Calculated properties

Q: What does r2SCAN give for the (1 0 9) surface of Co₂Ni₂Pt₅ (No. 139) (remark: on (109), O next to Co, H to Pt)?
A: The DFT-r2SCAN reaction barrier for H₂O dissociation from the adsorbed molecular precursor is 0.68 eV, the r2SCAN H₂O(g) dissociative chemisorption barrier is 0.09 eV and the H₂O dissociation TS energy (r2SCAN) is 0.09 eV.

Task: estimate the r2SCAN result for ThCr2Si2-type SrPd2Sb2 (I4/mmm).
Answer: formation energy per atom -0.82 eV atom⁻¹

Q: What does r²SCAN, against HSE06's band edges give for Be_B in BaB₅C₂N₂H₃ (No. 8)?
A: The EC − ED is 1.26 eV, the acceptor charge transition level referenced to the VBM is 1.36 eV and the depth of the deepest CTL from the closest band edge is 1.26 eV.

Q: What does r2SCAN give for ScAl (R-3m)?
A: The volume is 19.6 Å3/atom.

Task: estimate the r2SCAN result for the (20-1) surface of Sr2Zr5N8 (Cm) (remark: may be polar).
Answer: surface energy 0.99 J m-2

Q: What does r²SCANh give for BiAuO2 (Immm)?
A: The theoretical energy gap is 1.04 eV.

Q: What does r2SCAN give for Sr5Ru3H16 (R3m)?
A: The formation energy per atom is -0.63 eV atom⁻¹.

Task: estimate the r2SCAN result for Ba₂Sc₂O₅ (No. 65).
Answer: formation energy per atom -3.40 eV atom⁻¹

Task: estimate the r2SCAN result for Co₃Ir (No. 11).
Answer: net spin moment 1.52 μB per atom

Q: What does r2SCAN give for CaAl3C2N (P63/mmc)?
A: The density is 3.12 g/cm^3, the formation energy with respect to competing phases is 90 meV/atom and the energy of cohesion is 5.33 eV atom⁻¹.

Task: estimate the G₀W₀@r²SCAN result for Y₃O₃(OH)Se (No. 5).
Answer: one-shot GW band gap 3.95 eV

Q: What does r2SCAN give for InGaO2 (R32)?
A: The density is 6.07 g/cm^3, the formation energy with respect to competing phases is 167 meV/atom and the energy of cohesion is 4.25 eV atom⁻¹.